r2SCAN+rVV10 predicts that Ta5Ge3 (space group I4/mcm, No. 140) has a bulk modulus of 220 GPa.

DFT (r2SCAN) predicts that Ho6HfTa5N12 (space group P-62m, No. 189) has a bulk modulus of 262 GPa.

r2SCAN+rVV10 predicts that Mg4TiN4 (space group Cmcm, No. 63) has a bulk modulus of 139 GPa.

DFT (r2SCAN) predicts that Cu24FeSn4W3S32 (space group I-42m) has a bulk modulus of 80 GPa.